First-principles data

RPBE + transition-state theory with a kT/h prefactor predicts that Si dangling bond back-bonded to one Ge, one O and one Si near the interface of HfO2/SiO2 on Si0.5Ge0.5(001) pseudomorphically strained to Si (0.7 Å into the Si0.5Ge0.5 from interface 1, the upper (001) face of Si0.5Ge0.5 against SiO2, total charge 0, reaction: Si• + H2O → Si-OH + H) (remark: one path at one site in one model; the released atom ends up bonded, not free; not checked against measurements) has a log10 of the zero-point-corrected forward rate per second (at 125 °C) of -9.6 and a log10 of the zero-point-corrected forward rate per second (at 400 °C) of -0.2.
HISS + transition-state theory with a kT/h prefactor gives a Si dangling bond (back-bonded to two Ge and one Si) near the HfO2/SiO2/Si0.75Ge0.25(001) interface with Si0.75Ge0.25 strained to Si (0.6 Å into the Si0.75Ge0.25 from interface 4, the lower (001) face of Si0.75Ge0.25 against SiO2, total charge 0, reaction: Si-H → bare Si + H in a nearby bond) (remark: one path at one site in one model; the same calculation in HSE06 missed its lab check) a log10 of the zero-point-corrected forward rate per second (at 125 °C) of -22.3, a log10 of the zero-point-corrected forward rate per second (at 400 °C) of -7.7, a log10 of the zero-point-corrected reverse rate per second (at 125 °C) of 2.1 and a log10 of the zero-point-corrected reverse rate per second (at 400 °C) of 6.8.